Calculated properties

Q: What does ωB97M-V/SMD//B3LYP-D4 with no outer waters give for aqueous-phase [Ga(H2PO4)2(H2O)4]+ (octahedral, singlet, ligand bound by 2 phosphoryl O, protonated at phosphoryl O ×4; ligand, in any protonation state: phosphate)?
A: The lowest Wiberg bond order from Ga to the ligand's phosphoryl O is 0.48, the highest Wiberg bond order from Ga to the ligand's phosphoryl O is 0.49, the WBI_min(Ga–OH2) is 0.37 and the largest Ga–water Wiberg bond order is 0.39.

Task: estimate the scalar-relativistic r2SCAN result for a single gas-phase pair of neutral Si and Cs atoms (lowest electronic state found, positive if the Cs end is positive).
Answer: μ(R = 2 Å) 6.00 D, μ(R = 2.2 Å) 6.44 D, μ(R = 2.4 Å) 5.44 D, μ(R = 2.6 Å) 6.82 D and μ(R = 2.8 Å) 7.96 D